According to r2SCAN+rVV10 with HSE06 band edges, F on Te's site in 2H-MoTe2 (space group P63/mmc) has a transition level above valence band (+1/0) of 0.76 eV and a transition level below conduction band (+1/0) of 0.43 eV.
At the HSE06 level, a N vacancy in hexagonal Mg₃BN₃ (2c position, (x, y, z) = (1/3, 2/3, 0.25)) (remark: further charges may be stable) shows a transition level above valence band (+2/+1) of 0.24 eV, a transition level below conduction band (+2/+1) of 2.30 eV, a transition level above valence band (+1/0) of 2.46 eV and a transition level below conduction band (+1/0) of 0.07 eV.
At the r2SCAN with HSE06 band edges level, Cl on S's site in Sc2SeS2 (space group Immm) shows a transition level above valence band (+1/0) of 2.11 eV and a transition level below conduction band (+1/0) of 0.02 eV.
According to HSE06, Co on Mg's site in SrLaMgTaO6 (space group Pc) has a transition level above valence band (0/-1) of 4.93 eV and a transition level below conduction band (0/-1) of 0.87 eV.
At the r2SCAN with HSE06 band edges level, H in an interstitial position in orthorhombic CaSc₂O₄ (space group #63) shows a transition level above valence band (+1/-1) of 4.13 eV and a transition level below conduction band (+1/-1) of 0.36 eV.
At the HSE06 level, an O vacancy in trigonal Rb₂TbYO₄ (space group #164) (2d site at (1/3, 2/3, 0.59)) (remark: further charges may be stable; 4f levels left out) shows a transition level above valence band (+2/+1) of 2.56 eV, a transition level below conduction band (+2/+1) of 2.74 eV, a transition level above valence band (+1/0) of 4.09 eV and a transition level below conduction band (+1/0) of 1.21 eV.
According to r2SCAN+rVV10 with HSE06 band edges, Sb vacancy in BaCaMgSbP (space group Cmc21) (remark: further charges may be stable) has a transition level above valence band (+2/+1) of 0.44 eV, a transition level below conduction band (+2/+1) of 0.85 eV, a transition level above valence band (+1/0) of 1.28 eV and a transition level below conduction band (+1/0) of 0.02 eV.
According to HSE06, a Cu vacancy in tetragonal CuHg₂GaS₄ (space group #82) has a transition level above valence band (0/-1) of 0.02 eV and a transition level below conduction band (0/-1) of 0.95 eV.